Zn2InSb2 (zinc indium antimonide) (I4/mmm, #139) ((110)-plane biaxial strain: +1.2%) was studied in vdW-DF-cx, where its volume equals 24.5 Å³ per atom. Within r2SCAN, W5Si3 (I4/mcm) (at 3 GPa) is found to have a density of states within about 0.4 eV of the Fermi level of 0.523 states/eV per atom. Within SevenNet-l3i5 (machine-learned potential), Ni4N3 (nickel nitride) (I4/mmm, #139) (remark: without LO-TO splitting) is found to have a highest zone-center phonon frequency of 393 cm⁻¹. Within r2SCAN, K2MgZrSe3S (C2/m) (C2/m order with 50% unlike pairs) is found to have a formation energy of -1.59 eV per atom. BaCa2CuSi2O8 (P-3m1) was studied in revTPSS, where its net magnetic moment equals 0.07 μB per atom. Within TPSS, eta-Ni3Ti is found to have a density of states within about 0.4 eV of the Fermi level of 0.301 states/eV per atom. Within TASK, C8H6O2 (P21/c, #14) (remark: doubtful) is found to have a hole mass (harmonic mean over directions) of 5.241 m_e. Within PBEsol, Mo4GaPbC2 (molybdenum gallium lead carbide) (P-6m2, #187) (at the lattice parameters of Mo4GaGeC2) is found to have a density of states within about 0.2 eV of the Fermi level of 0.529 states/eV per atom. Within PBEsol, the Ag-Au-Cu-In compound AgAuCu3In (P-3m1, #164) (ordered P-3m1 structure with 100% unlike-atom pairs) is found to have a formation energy of -0.01 eV per atom. Ta3MoN2 (P-3m1) (P-3m1 order with 25% unlike pairs) was studied in PET-OMAD-S (machine-learned potential), where its shear modulus (Hill average) equals 94.60 GPa, its Young's modulus (Hill average) equals 254.4 GPa, its highest zone-centre vibration of the computed cell equals 585.6 cm⁻¹, its energy relative to the P3m1 order equals 0.003 meV/atom, its Poisson's ratio (Hill average) equals 0.345 and its longitudinal speed of sound in a polycrystal equals 5.266 km/s. Within r2SCAN, the Ba-Sr-Cu compound BaSr2Cu4 (Immm, #71) is found to have a density of 5.041 g/cm³, a mean distance to the nearest neighbour of 2.819 Å, a lattice constant a of 4.377 Å, a lattice constant b of 4.407 Å, a lattice constant c of 19.35 Å and a mean distance from the Cu site to its first shell of neighbours of 2.529 Å. Sr3Ta2ZrO9 (P-3m1) was studied in HSE06, where its lowest optical phonon at the zone centre (negative if imaginary) equals 77.47 cm⁻¹. the Cu-Co-Ga compound Cu5Co6Ga (Cmmm, #65) was studied in MACE-MPA-0 (machine-learned potential), where its formation energy equals 0.11 eV per atom. Within PET-OMat-S (machine-learned potential), W2AuSe4 (tungsten gold selenide) (Fd-3m, #227) is found to have a volume of 22.3 Å³ per atom. the Ca-La-Au-Pb compound CaLaAu2Pb2 (P-3m1, #164) was studied in PBEsol, where its theoretical band gap equals 0.00 eV. the Co-Cu-Al compound Co2CuAl (P4/mmm, #123) was studied in HSE06 (remark: doubtful: it relaxed to a cell whose proportions differ from the given one's by over 8%; without LO-TO splitting), where its highest zone-center phonon frequency equals 312 cm⁻¹. Within BEEF-vdW, TaRuP (tantalum ruthenium phosphide) (Pnma, #62) (remark: doubtful: it includes the strain energy of another functional's geometry) is found to have a formation energy of -0.76 eV per atom. Within PBEsol, Ga3B3As4P2 (P3m1, #156) is found to have a volume of 17.2 Å³ per atom. CB4Cl6O (R3m, #160) (shear strain of +1.5% between the [0001] and [11-20] directions) was studied in PBEsol+D3(BJ) (remark: doubtful), where its hole mass (harmonic mean over directions) equals 4.220 m_e. the Eu-Ir-Pb compound EuIrPb (P4/nmm, #129) (at 4 gigapascals) was studied in r2SCAN, where its volume equals 23.7 Å³ per atom. Within LDA, C6H6N2OS2 (P21) is found to have a theoretical smallest direct gap of 1.804 eV. CoNi2Cu3Al6 (Pm) was studied in PBEsol, where its shortest distance from Ni to its first shell of neighbours equals 2.468 Å and its longest distance from Ni to its first shell of neighbours equals 2.532 Å. Within SevenNet-l3i5 (machine-learned potential), cubic Heusler Mn3Ge (Fm-3m) is found to have a volume of 11.7 Å³ per atom. Within TPSS, 4H-Ge (shear strain of +3% between the [11-20] and [1-100] directions) is found to have a theoretical band gap of 0.00 eV. MgIr2S6 (magnesium iridium sulfide) (Cmmm, #65) was studied in LDA, where its density of states within about 0.4 eV of the Fermi level equals 0.759 states/eV per atom. the Pt-Cu-Al compound Pt2Cu3Al5 (P4/mmm, #123) was studied in r2SCAN, where its formation energy equals -0.54 eV per atom. Within PBEsol, TiCoSi (titanium cobalt silicide) (Pnma, #62) ([100] axis strained uniaxially by +2%) is found to have a reflectance at 589 nm of 57.14 %, a refractive index at 589 nm of 3.666, a refractive index at 193 nm of 1.789 and an extinction coefficient at 193 nm of 1.842. Within HSE06, SbFeO3 (R3c) (remark: not the ground state; doubtful) is found to have a theoretical band gap of 2.46 eV. Within PET-OMat-S (machine-learned potential), BiAgPdBaSb (Pma2, #28) (at 3 gigapascals) is found to have a volume of 26.0 Å³ per atom. Within r2SCAN, L12 Pd3Fe is found to have a net magnetic moment of 1.11 μB per atom. In the lab, it shows a saturation moment per atom of 1.09 μB (Cu3Au type, 0 K, ordered state). VSn2PtS8 (P-3m1) (no spin) was studied in TM (remark: doubtful: it includes the strain energy of another functional's geometry), where its energy relative to the ferromagnetic start equals 203.8 meV per V atom. AgZnGaSe3 (silver zinc gallium selenide) (Cm, #8) ([010] axis strained uniaxially by +1%) was studied in r2SCAN+D3(BJ)-ATM, where its energy relative to the unstrained cell equals 0.466 meV/atom and its uniaxial stress, positive in tension equals 0.620 GPa.